## MgAl$_4$Sb$_5$ (space group No. 82)
r²SCAN results
density: 4.06 g/cm³
energy above competing phases: 80 meV/atom
cohesive energy: 3.10 eV/atom
states at Fermi level: 0.41 per eV per atom

## Si$_{33}$C$_{31}$ (space group No. 156)
r²SCAN results
density: 3.20 g/cm³
energy above competing phases: 44 meV/atom
cohesive energy: 6.34 eV/atom
states at Fermi level: 0.03 per eV per atom

## ReGe2 (space group C2/m)
LDA results
density: 11.80 g/cm³
energy above competing phases: 12 meV/atom
states at Fermi level: 0.38 per eV per atom

## Na$_2$SrPbSnTeSe$_3$ (space group No. 160)
r2SCAN+rVV10 results
density: 5.27 g/cm³
energy above competing phases: 59 meV/atom
cohesive energy: 3.49 eV/atom

## MnN (space group No. 123)
r²SCAN results
density: 5.58 g/cm³
energy above competing phases: 111 meV/atom
cohesive energy: 4.49 eV/atom
states at Fermi level: 0.31 per eV per atom

## Ti$_2$PbO (space group No. 63)
r²SCAN results
density: 7.75 g/cm³
cohesive energy: 5.05 eV/atom
states at Fermi level: 0.467 per eV per atom

## Cs2BaZn4Ga4Sb8O32 (space group P-4)
r²SCAN results
density: 6.14 g/cm³
cohesive energy: 4.37 eV/atom

## LiCa$_3$YMg$_3$SeS$_7$ (space group No. 8)
r²SCAN results
density: 2.98 g/cm³
energy above competing phases: 34 meV/atom
cohesive energy: 4.55 eV/atom